Simulation summary

Q: What does ωB97M-V/SMD//B3LYP-D4 with no outer waters give for the aqueous species Au(C2H8N2)2³⁺ (square planar, singlet, ligand bound by 4 amine N; ligand, in any protonation state: ethylenediamine)?
A: The Au–N(amine) Wiberg bond index is 0.42.